Calculated properties

Task: estimate the r2SCAN+DMFT at 600 K with a fixed double counting, paramagnetic, with an assumed rate for phonons result for ErFe4Ge2 (Pnnm).
Answer: resistivity at 600 K by DMFT 182 μΩ cm

Q: What does r2SCAN+DMFT at 600 K with a fixed double counting, paramagnetic, with an assumed rate for phonons give for Co7Ni (Fm-3m)?
A: The resistivity at 600 K by DMFT is 23 μΩ cm.

Q: What does r2SCAN+DMFT at 600 K with a fixed double counting, paramagnetic, with an assumed rate for phonons give for AlCoFe2 (Immm, No. 71)?
A: The resistivity at 600 K by DMFT is 123 μΩ cm and the Seebeck coefficient at 600 K by DMFT is -5.1 μV/K.

Task: estimate the r2SCAN+DMFT at 600 K with a fixed double counting, paramagnetic, with an assumed rate for phonons result for Mg3MnNi2 (Fd-3m).
Answer: resistivity at 600 K by DMFT 110 μΩ cm and Seebeck coefficient at 600 K by DMFT 6.7 μV/K